First-principles data

With DD-PBE0 on HSE06 geometries, we obtain for the Ta–La complex (Ta<sub>Hf</sub>–La<sub>Hf</sub>) in ordered Hf<sub>0.5</sub>Zr<sub>0.5</sub>O<sub>2</sub> (Pc) (polar orthorhombic phase, Hf and Zr in alternate (001) planes, charge +1, spin 1/2, about C1 symmetry, nucleus: La with 8 O at 2.29 to 2.96 Å, part of the defect, 2.32 Å from the atom with the most spin) (remark: a lower, rearranged state exists) a Voronoi spin population of the atom of 0.031 electrons.
With transition-state theory on RPBE with r²SCAN+rVV10's prefactor, we obtain for an isolated Ag atom on TiN(111) precovered with 1 ML of NH at the next-layer N positions (remark: the same calculation in r2SCAN+rVV10 missed its lab check on barriers; an idealized termination; only a scale, as the barrier is under 3 kT) a jump rate per path along the easiest diffusion direction at 25 °C of 3.7e+11 s⁻¹, a jump rate per path along the easiest diffusion direction at 100 °C of 4.1e+11 s⁻¹, a jump rate per path along the easiest diffusion direction at 250 °C of 4.6e+11 s⁻¹ and a jump rate per path along the easiest diffusion direction at 400 °C of 5e+11 s⁻¹.
With r²SCAN+rVV10//rev-vdW-DF2, we obtain for HCOOH* dissociation to COOH* and H* on the Ru(0001) surface at a Cp precoverage of 1.9 nm⁻² (1.59 nm² cell) (remark: not checked against measurements) a ΔE<sub>rxn</sub> (species adsorbed separately) of -1.03 eV.
With r2SCAN, we obtain for vacancy-mediated migration of Al in Ag (Fm-3m) (on Ag's site, paired with a vacancy of Ag) (remark: this method missed its lab check on differences between solutes) an intrinsic diffusion activation energy (equilibrium vacancies) of 1.31 eV and an extrinsic diffusion activation energy (fixed vacancy concentration) of 0.47 eV.
Calculations on Pt<sub>i</sub> diffusion in MoN (Pnma) (axes b < c < a) with r2SCAN yield a Bader charge on Pt in the most stable configuration of -0.91 e, a m_Pt, lowest-energy state of 0 μ_B, a relaxation volume in the lowest-energy state of 24.7 Å^3, a shortest Pt-Mo distance in the lowest-energy state of 2.40 Å and a shortest Pt-N distance in the lowest-energy state of 2.72 Å.
With r²SCAN-D4/SMD//B3LYP-D4, we obtain for In–As oxidation by H<sub>2</sub>O<sub>2</sub>(aq) in InAs modeled as the In(OH)<sub>2</sub>(H<sub>2</sub>O)-AsH<sub>2</sub> cluster (4 further explicit waters, etchant at 1 mol/L, multistep oxidation) (remark: this method missed its lab check; includes the metal's uptake of water; the metal may hold too few waters) a Gibbs energy change ΔG for forming the prereaction complex from the separated reactants at 25 °C of -33.5 kJ/mol, a Gibbs energy of the first transition state relative to the separated reactants, As-O forms, O-O breaks and 2 H transfers, 25 °C of 39.0 kJ/mol, a first-intermediate Gibbs energy relative to separated reactants, bond unbroken and no new group apart from water on the metal after oxidant splitting at 25 °C of -260.8 kJ/mol, a Gibbs free energy change from the isolated reactants to the second transition state (involving 2 H transfers) at 25 °C of -253.9 kJ/mol, a relative Gibbs free energy of intermediate 2 vs. separated reactants, target bond still intact, no new ligand other than water on the metal after oxidant cleavage, at 25 °C of -277.6 kJ/mol and a ΔG of the product complex vs. separated reactants (25 °C) of -284.4 kJ/mol.
Calculations on (Mg, Zr) co-doped layered hexagonal AlN with 16.7% Mg and 16.7% Zr on the cation sites, layers held flat (clamped to the wurtzite phase's (0001) plane at -2% biaxial strain, one quasi-random Al32Mg8Zr8N48 cell) with r²SCAN+rVV10 yield a cell volume divided by the number of cation sites of 20.40 Å^3, a unit-cell c/a ratio of 1.468 and an average in-plane stress (positive = tensile, negative = compressive) of -37.5 GPa.
Calculations on an O atom (of a hydroxyl; neighbours In at 2.20 Å (which has 5 O), Zn at 2.27 Å (4 O), In at 2.49 Å (6 O); H at 0.977 Å; 0.98 Å from the defect) at interstitial H (charge +1; as a hydroxyl; nearest metals Zn at 2.6 Å, In at 2.6 Å, In at 2.6 Å, Zn at 3.0 Å and Ga at 3.0 Å) in amorphous oxide with a metal composition of In:Ga:Zn = 2:1:1 (1 eV broadening, energy scale calibrated to ZnO's measured peak) with r²SCAN with a full core hole (remark: not checked against measurements; a learned potential made the glass) yield an O K-edge absorption intensity at the top of peak 1 of 2 (as a cross section) of 1.27 Mb and a σ<sub>abs</sub> at O K-edge peak 2 of 2 of 1.12 Mb.
Calculations on the product complex of the gas-phase ligand exchange WF6 + In(CH3)3 → W(CH3)F5 + In(CH3)2F (singlet) with ωB97X-D3(BJ) yield an entropy change from the isolated reactants at 298 K and 1 bar of -173.3 J/(mol K), a F–In bond length (additional bond between the reactants) of 2.22 Å, a MBO of the extra F–In bond between the two reactants of 0.23 and an overall charge on the first reactant's atoms by Hirshfeld (stockholder) partitioning of -0.35 e.
Calculations on the reaction Si-O + HF → Si-F + H-O of one molecule with one Si-O bond in La<sub>2</sub>Si<sub>2</sub>O<sub>7</sub> in non-crystalline form (at one 1.64 Å bond picked for a low product, with the attacked Si bonded to 4 O, and the leaving O to 1 Si and 2 La at angles of 96° and 108° to the bond) with PBE0-D3(BJ) on r²SCAN+rVV10 geometries (remark: barely checked against measurements; a learned potential made the glass; other bonds change too; probably about 0.2 eV too low, to judge by coupled cluster on molecules; the search is unsure in glasses with a metal; the highest of 2 saddles; includes the molecule's move from another atom, where it may react more easily; a higher saddle may lie on the way) yield a barrier to reaction from the molecule's energetically most favourable state beside the bond of 1.16 eV.
With r2SCAN, we obtain for Li on Ga's site next to S on O's site in β-Ga2O3 (C2/m) (charge +2, at a 6-fold site of Ga and a 4-fold site of O, C1 but nearly Cs symmetry, atom: the defect's S, with 2 O, 1 Li and 1 Ga as neighbours) an Einstein wavenumber ν̃_E in the stiffest direction with the remaining atoms held fixed of 558 1/cm, a middle principal Einstein frequency of the atom with the rest of the lattice held fixed of 538 1/cm and an Einstein-oscillator wavenumber ν̃_E for one atom vibrating along its axis of smallest force constant in an otherwise rigid lattice of 342 1/cm.
With r2SCAN, we obtain for LiF (Fm-3m) (in tension along [111], other stresses relaxed) (remark: past the first instability in r2SCAN) a lowest phonon frequency at 17.5% tensile strain (small-supercell wavevectors, translational modes excluded, negative if imaginary) of 1.08 THz, a lowest phonon frequency at 20% tensile strain (small-supercell wavevectors, translational modes excluded, negative if imaginary) of -2.49 THz, a lowest phonon frequency at 22.5% tensile strain (small-supercell wavevectors, translational modes excluded, negative if imaginary) of -4.53 THz, a lowest phonon frequency at 25% tensile strain (small-supercell wavevectors, translational modes excluded, negative if imaginary) of -5.47 THz and a lowest phonon frequency at 40% tensile strain (small-supercell wavevectors, translational modes excluded, negative if imaginary) of -9.92 THz.
With r2SCAN, we obtain for a Li atom occupying an Al lattice site in ordered In<sub>0.5</sub>Al<sub>0.5</sub>P (P-4m2) (remark: this charge state isn't settled) a d<sub>NN</sub>(Li–P) at q = +2 of 2.58 Å, an off-center displacement of Li (charge state +2) of 2.66 Å, a d<sub>NN</sub>(Li–P) at q = -1 of 2.40 Å, an off-center displacement of Li (charge state -1) of 0.07 Å, a d<sub>NN</sub>(Li–P) at q = -2 of 2.41 Å and an off-center displacement of Li (charge state -2) of 0.01 Å.
With HSE06 at r²SCAN's lattice, we obtain for Al on La's site next to N on O's site in hexagonal La2O3 (P-3m1) (charge -1, at a 4-fold site of O, C1 but nearly Cs symmetry, local vibrational mode: the 3rd highest of 4) (remark: its lab check passed, but had no case like this) a harmonic wavenumber of 624 1/cm.
With HSE06, we obtain for one N atom replacing one O atom in amorphous In-Zn oxide (In:Zn atomic ratio 5:1) (at an O site originally bonded to In at 2.05 Å, In at 2.09 Å, In at 2.09 Å, Fermi level at the conduction band minimum, against ½N2 and ½O2) (remark: a learned potential made the glass; not checked against measurements, and a related check on crystals missed; one site in one model; may include the glass's own relaxation; includes a lasting rearrangement of the glass) a formation energy of the defect in the +1 charge state of 4.56 eV and a formation energy of the defect in the -1 charge state of 3.89 eV.
Calculations on the Y–O complex (Y<sub>Al</sub>–O<sub>N</sub>) in wurtzite AlN (charge -1, atom: O with 3 Al at 1.76 to 1.93 Å and 1 Y at 2.18 Å, part of the defect) with PBEsol ΔSCF on r²SCAN geometries (remark: such values missed their lab check) yield an O 1s core-level binding energy shift relative to substitutional O on the N site in charge state +1 of -2.92 eV.
With LAK with a full core hole on r²SCAN geometries, we obtain for an O atom (neighbours Zn at 1.94 Å (which has 4 O), Zn at 2.04 Å (4 O), In at 2.17 Å (6 O), In at 2.45 Å (4 O); 3.85 Å from the defect) at an O vacancy (charge 0; the missing O was bonded to 1 In and 2 Zn; nearest metals Zn at 1.7 Å, In at 1.8 Å, Zn at 2.3 Å, Zn at 3.4 Å and Zn at 3.5 Å) in amorphous indium zinc oxide with an atomic In:Zn ratio of 1:1 (1 eV broadening, energy scale calibrated to ZnO's measured peak) (remark: such values missed their lab check; a learned potential made the glass; the structure isn't a minimum in HSE06) an oxygen K-edge photoabsorption onset (defined by σ reaching 0.25 Mb) of 531.52 eV, an O K-edge XAS intensity-weighted average energy (IWAE, 528–548 eV) of 538.19 eV and an oxygen K-shell absorption peak energy E<sub>p</sub> (only peak) of 534.4 eV.
With r2SCAN, we obtain for O interstitial near the Ge(001) interface with GeO<sub>2</sub> (7.6 Å into the Ge from interface 1, bonded to 2 Ge at charge 0) (remark: one site in one model; shallow levels aren't counted) a q for all E<sub>F</sub> within the Ge band gap of 0.00 e.
With PBEsol on HSE06 geometries, we obtain for the F–B complex (F<sub>i</sub>–B<sub>Si</sub>) in zinc-blende Si<sub>0.5</sub>Ge<sub>0.5</sub> (F-43m) (an ordered alloy, charge -1, spin 1/2, about C3v symmetry, nucleus: Si with 4 Ge at 2.36 to 2.40 Å, 2.36 Å from the atom with the most spin, mean of 3 alike) (remark: this charge is never the stable one; probably depends on the cell's size) a Voronoi spin population of the atom of 0.037 electrons.
Calculations on the loss of one F atom from adsorbed PF<sub>2</sub> to the Pt(111) surface, leaving PF* and F* with optB88-vdW//rev-vdW-DF2 (remark: the same calculation in rev-vdW-DF2 missed its lab check) yield a reaction barrier measured from the adsorbed reactant of 1.15 eV.
With optB88-vdW//rev-vdW-DF2, we obtain for CF3C(O)2CHC(CF3)O adsorbed on Rh(100) (remark: the same calculation in rev-vdW-DF2 missed its lab check) an energy of formation from H<sub>2</sub>O(g), CH<sub>4</sub>(g), HF(g) and H<sub>2</sub>(g) of 8.41 eV.
With rev-vdW-DF2, we obtain for CH<sub>3</sub>CHCH<sub>2</sub>* → CH<sub>3</sub>CHCH* + H* on θ-CuAl<sub>2</sub>(101) (Al/Cu-terminated) (remark: not checked against measurements) a ΔE<sub>rxn</sub> (species adsorbed separately) of -0.22 eV.
Calculations on an Au atom occupying an In lattice site in bixbyite In<sub>2</sub>O<sub>3</sub> (charge +1, spin 1/2, on the In site with 6 O at a mean 2.18 Å, about Ci symmetry, nucleus: O with 1 Au at 2.03 Å and 3 In at 2.22 to 2.27 Å, 2.03 Å from the atom with the most spin, mean of 4 alike) with DD-PBE0 on HSE06 geometries (remark: this charge is never the stable one) yield a Fermi contact hyperfine coupling a<sub>iso</sub> of ¹⁷O of -7.68 MHz, a ¹⁷O dipolar hyperfine coupling T (A∥ = a<sub>iso</sub> + 2T) of -4.77 MHz, a C<sub>Q</sub>(¹⁷O) of -7.47 MHz and a Voronoi spin population of the atom of 0.024 electrons.
With r²SCAN+rVV10, we obtain for BN (P6<sub>3</sub>/mmc) (layered hexagonal structure, in tension along [10-10], other stresses relaxed) (remark: this method missed its lab check) an ideal tensile strength (ITS, first local maximum in true stress) of 90.7 GPa and an ideal strength normalized by Young's modulus of 0.103.
With ωB97X-D3(BJ), we obtain for the gas-phase abstraction Mo((CH3)3CN)2Cl2 + SiCl3 → Mo((CH3)3CN)2Cl + SiCl4 a ΔS<sub>rxn</sub> at 298 K and 1 bar of -5.3 J/(mol K) and a ΔZPVE from reactants to products of 0.6 kJ/mol.
With HSE06, we obtain for V_O with added N near the a-HfO<sub>2</sub>/a-InGaZn<sub>4</sub>O<sub>7</sub> interface (2.7 Å into the amorphous InGaZn4O7 from interface 1) (remark: one site in one model; the defect moves or rebonds away from this site; its depth differs with its charge; this method missed its lab check) a Fermi contact coupling of 14N at the atom carrying the most spin, charge state +4 of 53.8 MHz.
Calculations on decohesion between adjacent (100) planes in Pt<sub>3</sub>Ti (Pm-3m) (L12 structure, cut between atomic planes 1.96 Å apart, with Pt and Ti outermost on one side and Pt on the other) with r2SCAN yield a cohesive stress at a rigid separation of 1.4 Å of 17.5 GPa, a cohesive stress at a rigid separation of 1.9 Å of 8.78 GPa, a cohesive stress at a rigid separation of 2.6 Å of 3.12 GPa and a cohesive stress at a rigid separation of 3.6 Å of 0.67 GPa.
Calculations on the band of the symmetric C-H stretch of CH3 bonded to N (5 modes per cell) at the reacting site after the step Zr-O-H* + Hf(NMe2)4 → Zr-O-Hf(NMe2)3* + HNMe2 (earlier: ZrCl4 binds at O-H and loses Cl as HCl, then H2O replaces the grafted group's Cl with OH, releasing HCl (three times)) on α-cristobalite SiO2(101) with 4.9 single silanols per nm² (1.6 nm² cell) with r²SCAN+rVV10 (remark: such values missed their lab check in r2SCAN+rVV10; the product may have lower forms) yield a position of the band's lowest-lying mode in the harmonic approximation of 2928 1/cm and a position of the band's highest-lying mode in the harmonic approximation of 2943 1/cm.
Calculations on the Li–Si complex (Li<sub>i</sub>–Si<sub>Hf</sub>) in monoclinic HfO<sub>2</sub> (charge 0, spin 1/2, about C1 symmetry, nucleus: Si with 3 O at 1.64 to 1.67 Å and 1 Li at 2.36 Å, part of the defect and with the most spin) with DD-PBE0 on HSE06 geometries (remark: this charge is never the stable one; the isotropic part lacks core polarization) yield an isotropic ²⁹Si hyperfine parameter A<sub>iso</sub> of -1313 MHz and an anisotropic HF interaction constant b for ²⁹Si (defined by A∥ = a + 2b) of -62.0 MHz.
Calculations on a Ru atom occupying a Ba lattice site in rhombohedral BaTiO<sub>3</sub> (R3m) (with the pure elements as reservoirs) with rev-vdW-DF2 with HSE06 band edges (remark: not checked against measurements) yield a defect formation energy E^f for a mid-gap Fermi level of 7.83 eV and a lowest-formation-energy charge state at midgap of 1 e.
Calculations on the dissociation of COH* into CO* and H* on the Si-terminated HfSi(210) surface (lattice parameters b < c < a) with rev-vdW-DF2 yield a r(O···H) of the scissile bond in the transition structure of 1.29 Å, a modulus of the imaginary harmonic frequency of the transition structure on a rigid slab of 1367 1/cm, a net charge on the adsorbate at the saddle point (Bader partitioning) of -1.50 e and a ΔZPE‡ (forward) of -0.19 eV.
Calculations on a Br atom (bonded to Si) of intact adsorbed SiBr4 on Ir(111)-(2×2) with 0.25 ML of O in fcc sites (coverage 0.98 per nm²) with r²SCAN on r²SCAN+rVV10 geometries (remark: at best metastable, as a reacted form is lower) yield a ground-state Bader charge of Br of -0.63 e, a Bader charge on Br in the core-hole state, including the charge of the hole of 0.00 e and an increase in the adsorbate's Bader electron population with the core hole (an overestimate of the charge transfer) of 0.72.